First-principles data

Formula; Space group; Method; Strong-absorption onset (α = 10 μm⁻¹) [eV]; Real part of the complex refractive index at 589 nm; Optical extinction coefficient at a wavelength of 193 nm
KNiO6I; P312; HSE; 3.295; 2.134; 1.113